DFT results

Tl2PdCl6 in Fm-3m was studied in r2SCAN+rVV10, where its single-axis rms displacement u_rms (Tl, 0 K) equals 0.048 Å, its single-axis rms displacement u_rms (Pd, 0 K) equals 0.038 Å and its single-axis rms displacement u_rms (Cl, 0 K) equals 0.063 Å.
Cu3Nb2O8 in #2 was studied in r²SCAN, where its lattice vibrational free energy at 50 K equals 66 meV per atom, its lattice vibrational free energy at 100 K equals 64 meV per atom, its lattice vibrational free energy at 200 K equals 55 meV per atom, its lattice vibrational free energy at 298 K equals 38 meV per atom, its lattice vibrational free energy at 600 K equals -49 meV per atom and its lattice vibrational free energy at 1000 K equals -220 meV per atom.
NiPt2Se6 in #12 was studied in HSE06 with spin–orbit coupling, where its undoped electrical conductivity over relaxation time at 300 K equals 0.39 ×10¹⁸ per Ω m s, its undoped electrical conductivity over relaxation time at 600 K equals 3.4 ×10¹⁸ per Ω m s and its undoped electrical conductivity over relaxation time at 900 K equals 8.3 ×10¹⁸ per Ω m s.
Electrons in the conduction band of gamma-Cl2Pd in #14 was studied in HSE06 with spin–orbit coupling, where its maximum power factor divided by relaxation time at 300 K equals 8.1 ×10¹⁰ W/(m K² s), its maximum power factor divided by relaxation time at 600 K equals 22 ×10¹⁰ W/(m K² s) and its maximum power factor divided by relaxation time at 900 K equals 38 ×10¹⁰ W/(m K² s).
AsLaS in #62 was studied in r2SCAN with spin–orbit coupling (remark: The undoped crystal's own electrons and holes change the coefficient by 10 μV/K or more up to 10¹⁸ per cm³ at 300 K, up to 10¹⁹ at 600 K and up to 10²⁰ at 900 K, and the second set's often at heavier doping and lower temperature too. Those values, of which some even have their sign reversed, hang on the gap, and on giving electrons and holes the same relaxation time. r2SCAN usually makes a gap too narrow. HSE06 gives these bands a gap of 0.11 eV), where its n_i at 300 K equals 1.1e+18 cm^-3, its n_i at 600 K equals 7.4e+18 cm^-3 and its n_i at 900 K equals 2.1e+19 cm^-3.
Within r²SCAN, Be2Ge2AsP3 in C2 (at 600 K) is found to have an a-axis lattice thermal conductivity of 24 W/mK, a lattice thermal conductivity along the b axis of 22 W/mK and a lattice thermal conductivity κ_l in the c direction of 23 W/mK.
F19Mg6Sr4 in #197 was studied in r²SCAN, where its average frequency weighted by the Sr partial VDOS equals 103 1/cm, its average frequency weighted by the Mg partial VDOS equals 357 1/cm and its average frequency weighted by the F partial VDOS equals 265 1/cm.
LaFe4Al8 in I4/mmm was studied in GGA-PBEsol, where its current-weighted electron mean free path at 300 K equals 4.6 nm and its magnitude of the current spin polarization equals 0.0 %.